Simulation summary

Al4In2N5P in P3m1, trigonal | r2SCAN+D4 | density of electronic states g(E) within roughly 0.4 eV on either side of the Fermi level 0.043 states/eV per atom
C12H8Br2AuN4 in P-1, triclinic, at a pressure of 10 GPa | rVV10 (remark: doubtful: the cell isn't fully relaxed) | density of electronic states g(E) within roughly 0.4 eV on either side of the Fermi level 0.101 states/eV per atom
Ag2AsF8 in C2/m, monoclinic | rev-vdW-DF2 | density of electronic states g(E) within roughly 0.4 eV on either side of the Fermi level 0.246 states/eV per atom
BaCaRu2O6 in Pmn21 | LDA | density of electronic states g(E) within roughly 0.4 eV on either side of the Fermi level 0.832 states/eV per atom
Cu21Ir2Ni in P2/m, monoclinic | PBEsol | density of electronic states g(E) within roughly 0.4 eV on either side of the Fermi level 0.522 states/eV per atom
In8Rh4Ni2SrBa in P2/m, monoclinic | r2SCAN | density of electronic states g(E) within roughly 0.4 eV on either side of the Fermi level 0.524 states/eV per atom
AgNi4Se8 in F-43m, cubic | r2SCAN+rVV10 | density of electronic states g(E) within roughly 0.4 eV on either side of the Fermi level 0.538 states/eV per atom
Bi6Sn3Ce2La in C2/m, monoclinic, +3% uniaxial strain parallel to [010] | HSE06 | density of electronic states g(E) within roughly 0.4 eV on either side of the Fermi level 0.721 states/eV per atom
RhCrV2Ta2 in P2/m, monoclinic | r2SCAN | density of electronic states g(E) within roughly 0.4 eV on either side of the Fermi level 0.718 states/eV per atom | relative energy vs. Amm2 ordering 45.50 meV/atom
PtNi3Rh4Ge4 in P-43m, cubic, at a pressure of 12 GPa | HSE06 | density of electronic states g(E) within roughly 0.4 eV on either side of the Fermi level 0.326 states/eV per atom
Ni4PdPt2 in C2/m, monoclinic, spins antiparallel between neighbouring (010) planes | PBEsol (remark: doubtful: a label or description may not fit the structure that was computed) | density of electronic states g(E) within roughly 0.4 eV on either side of the Fermi level 1.913 states/eV per atom | maximum spin magnetic moment on a single atom 0.495 μB | ΔE relative to the ferromagnetic (FM) start 39.03 meV per Ni atom
Ni6PdIr2Pt3 in Pmm2, orthorhombic | HSEsol | density of electronic states g(E) within roughly 0.4 eV on either side of the Fermi level 0.480 states/eV per atom | near-EF spin polarization -29.73 % | maximum spin magnetic moment on a single atom 1.130 μB